Computed values

BaSrZnP2 in No. 36 by r2SCAN+rVV10 -> hole effective mass along the a axis 0.25 mₑ, hole effective mass along the b axis 0.78 mₑ, effective mass of holes in the c direction 1.2 mₑ
XeF3 in No. 14 by r2SCAN+rVV10 -> hole effective mass along the b axis 9.5 mₑ, mh* (7° from c*) 10 mₑ, hole band mass in a direction inclined at 7° to [100] 33 mₑ
C17H14Cu2I2NP in P-1 by r2SCAN+rVV10 -> hole effective mass along the a axis 2.9 mₑ, hole effective mass along the b axis 30 mₑ
Rb2ZrBr8 in No. 12 by r2SCAN+rVV10 -> hole effective mass along the b axis 0.78 mₑ, effective hole mass 13° away from the [10−1] direction 5.6 mₑ, effective hole mass 9° away from the [101] direction 14 mₑ
K3Bi2ScS6 in No. 12 by r2SCAN+rVV10 -> hole effective mass along the b axis 0.51 mₑ, hole effective mass along the a axis 0.56 mₑ
Sn2BrCl3 in C2/m by r2SCAN+rVV10 -> effective hole mass 13° away from the [101] direction 2.3 mₑ, hole effective mass along the b axis 4.5 mₑ, effective hole mass 10° away from the [10−1] direction 5.2 mₑ
Ag2SO4 (silver sulfate) in No. 121 by r2SCAN meta-GGA -> effective mass of holes in the a–b plane 0.88 mₑ, effective mass of holes in the c direction 2.3 mₑ
Ba6PtTi5O18 in P3m1 by r2SCAN meta-GGA -> effective mass of holes in the a–b plane 3.4 mₑ